Computed values

formula	case	method	remark	quadrupole coupling C_Q of ¹⁷O [MHz]
InGaZnO4 (amorphous, low density, 5.53 g/cm³)	O atom (bonded to 3 In and 1 Zn at 2.01 to 2.42 Å), sample 8, generated by quenching, no defect introduced	r2SCAN with semicore states	such values missed their lab check; a learned potential made the glass	-2.03